Computed values

MACE-MPA-0 (machine-learned potential) predicts that AgLiPd6Pt4 (space group I4/mmm, No. 139) has a Voigt–Reuss–Hill shear modulus of 52.29 GPa, a Hill Young's modulus E_H of 140.7 GPa, an elastic stiffness coefficient c11 of 193.6 GPa, an elastic stiffness coefficient c12 of 140.1 GPa, an elastic stiffness coefficient c13 of 127.5 GPa and an elastic stiffness coefficient c33 of 185.6 GPa.

PET-MAD-S 1.6 (machine-learned potential) predicts that SiGe5Sb8 (space group Cc, No. 9) has a Voigt–Reuss–Hill shear modulus of 13.47 GPa, a Hill Young's modulus E_H of 35.33 GPa, an isotropic Poisson ratio (VRH) of 0.312, a polycrystalline longitudinal sound velocity of 3.078 km/s, an aggregate shear-wave velocity V_S of 1.610 km/s and a Debye temperature from elastic constants of 170.4 K.

PET-OMat-S (machine-learned potential) predicts that Ta2K2SeS3 (space group P3m1, No. 156) has a Voigt–Reuss–Hill shear modulus of 43.72 GPa, a Hill Young's modulus E_H of 109.0 GPa, an elastic stiffness coefficient c11 of 136.5 GPa, an elastic stiffness coefficient c12 of 55.27 GPa, an elastic stiffness coefficient c13 of 29.57 GPa and an elastic stiffness coefficient c33 of 142.8 GPa.

rVV10 gives CaGe2Br6 (space group R-3m) a Voigt–Reuss–Hill shear modulus of 9.87 GPa, a Hill Young's modulus E_H of 25.47 GPa, an elastic stiffness coefficient c11 of 42.99 GPa, an elastic stiffness coefficient c12 of 14.05 GPa and an elastic stiffness coefficient c13 of 12.26 GPa.